DFT (r2SCAN) run on Sr3PbO4 (310) surface (space group Pm-3m, #221) finished: surface energy = 0.67 J/m2
phonons alone in r2SCAN, at 300 K run on Ti3MoC3 (space group Cmcm, #63) finished: mean free path of electrons at 300 K in r2SCAN = 6.2 nm
DFT (r2SCAN) run on TaWC (space group P3m1, #156) finished: shear modulus = 173 GPa, Young's modulus = 434 GPa
r2SCAN+U run on CaCo5O10 (space group P-1, #2) finished: shear modulus = 53 GPa, Young's modulus = 134 GPa
r2SCAN with the coupling to phonons run on Sc6O5N (space group Pmmm, #47) finished: Sommerfeld coefficient γ in r2SCAN = 18.81 mJ/(mol K²)
DFT (r2SCAN) run on MgMnB24C4 (100) surface (space group Imm2, #44) finished: ionization energy = 4.54 eV
DFT (r2SCAN) run on Ti2VN3 (space group P-3m1, #164) finished: net moment = 0.00 μB/atom
hybrid DFT (HSE06) run on LaSm(BO3)2 (space group R-3) finished: energy of formation = -3.17 eV/atom